Compound	Symmetry	Case	Theory	Remark	Result
the gas-phase dissociation InH(NEtMe) → InH + NEtMe	-	-	B2GP-PLYP-D3(BJ)//ωB97X-D3(BJ)	not checked against measurements	BDE(0 K) 1.12 eV
Mo	No. 229	Mo divacancy	PBEsol + transition-state theory with r2SCAN vibrations	the same calculation in r2SCAN missed its lab check on diffusion in compounds, but not in pure metals	log10 Dd (Dd in cm²/s, diffusivity of the defect itself, T = 300 °C) -13.1
CH3CN on Ni/Si-terminated NiSi(111)	-	-	detailed balance with unit sticking on r2SCAN+rVV10//rev-vdW-DF2	the same calculation in rev-vdW-DF2 missed its lab check on binding energies	lg(k_des/s⁻¹) at T = 200 °C -4.2; lg(k_des/s⁻¹) at T = 300 °C -0.4; lg(k_des/s⁻¹) at T = 400 °C 2.3
cubic Y2O3	No. 206	vacancy–H defect pair (v_O–H_i), charge -1, atom: Y with 5 O at 2.25 to 2.36 Å and 1 H at 2.28 Å, 2.3 Å from the defect	PBEsol ΔSCF on r2SCAN geometries	such values missed their lab check, which had only other elements	Y 3d binding energy shift with respect to the corresponding site in the pristine bulk -0.67 eV; Y 3d binding energy minus its site-averaged value in the defect-free lattice -0.59 eV
Mn segregated at the fcc Cu Σ5 (310)[001] symmetric tilt GB	-	substituting for Cu, 1.24 solute atoms per nm²	LDA + Landauer transport	the same calculation in r2SCAN missed its lab check on pure metals' clean boundaries; the functionals differ widely on the added resistance; what a magnetic solute adds depends strongly on the functional; may not be converged	RA_doped − RA_clean 0.036 fΩ m²; Sharvin-corrected specific resistance 0.184 fΩ m²; mean electron reflection probability 17.4 %; Landauer conductance per unit cross-sectional area 0.9473 ×10¹⁵ S/m²
adsorbate-free Ru(0001) surface	-	ordered monolayer of the thiol C11H24S (R-SH → RS* + ½ H2, R = undecyl), 4.54 molecules per nm², 2 per cell	BEEF-vdW on rev-vdW-DF2 geometries	not checked against measurements	reaction energy per molecule relative to the uncoated surface and gas-phase molecules (negative = favorable) -2.35 eV; φ (uncoated substrate) 5.23 eV
non-polar orthorhombic (Pbcn) Hf0.5Zr0.5O2 with Al on 3.12% of the cation sites and F on 1.56% of the anion sites	-	stress-free, one quasi-random Zr16Hf15AlO63F cell	r2SCAN+rVV10	-	mean Bader net atomic charge on aluminum 2.61 e; mean Bader net atomic charge on hafnium 2.74 e; mean Bader net atomic charge on zirconium 2.70 e; mean Bader net atomic charge on oxygen -1.37 e; mean Bader net atomic charge on fluorine -0.86 e
α-quartz SiO2	-	S–S defect pair (S_O–S_O), charge +2	r2SCAN meta-GGA	such values missed their lab check; the frozen core may make Si's shifts 10 to 20% too large	Si 2p binding-energy shift from the defect-free crystal in the initial-state approximation (average of 2 atoms 2.5 Å from the defect center) 2.29 eV; Si 2p binding-energy shift from the defect-free crystal in the initial-state approximation (average of 2 atoms 3.1 Å from the defect center) 2.48 eV